First-principles data

DFT-PBE predicts that the neutral selenium vacancy in Fe1 Ga2 Se4 (space group P-42m) (28-atom cell) has an avg. 1NN radial relaxation around the defect (+ outward, − inward) of -0.492 Å and a maximum host-atom displacement of 0.565 Å.